{"compound": "monoclinic HfTi7Ta4Fe4", "space_group": "#12", "method": "r2SCAN", "Ti–neighbour distance averaged over the 13 closest atoms [angstrom]": 2.910, "Hf–neighbour distance averaged over the 13 closest atoms [angstrom]": 2.986}